First-principles data

Q: What does DFT (r2SCAN) give for the 16 O atoms (those within 4 Å of the defect) at an O vacancy with one H 3.0 Å away (charge -1; as H on metal; the missing O was bonded to 2 Ga and 1 Zn; the metals nearest to the vacant site are Zn at 1.8 Å, In at 2.0 Å, In at 2.5 Å, Ga at 3.3 Å and Ga at 3.5 Å) in amorphous mixed oxide of indium, gallium and zinc in the atomic proportions 2:3:1 (remark: not checked against measurements; a learned potential made the glass; metals trap two of the electrons, and in HSE06 such forms are almost never as stable as charge +1; includes a lasting rearrangement of the glass; without the cell's charged background, about 0.2 eV higher per unit of positive charge)?
A: The mean initial-state O 1s binding-energy shift (relative to the same atoms without the defect) is 0.12 eV.